At the r²SCAN+rVV10 level, a freestanding ZrO$_{2}$ membrane with (-111) faces and 5 cation layers, derived from the monoclinic P21/c polymorph (H$_{2}$O adsorbed on both faces, 3 per 44 Å² on each) (remark: the same calculation in HSE06 missed its lab check; sensitive to the arrangement of H; the k-mesh can miss a band edge) shows an ionization energy (IE) from the bulk VBM to the mean vacuum level of the two faces of 6.21 eV.
According to one-shot HSE06 on r²SCAN+rVV10 orbitals and geometries, an unsupported (10-10) nanosheet of 6 cation layers taken from the wurtzite polymorph of AlN (P6_3mc) (double-sided adsorption, 3 HF per side per (2×1) cell of 31 Å²) (remark: this method missed its lab check; some molecules are loosely bound and turn easily; sensitive to the arrangement of H; the k-mesh can miss a band edge) has an ionization energy (IE) from the bulk VBM to the mean vacuum level of the two faces of 9.07 eV.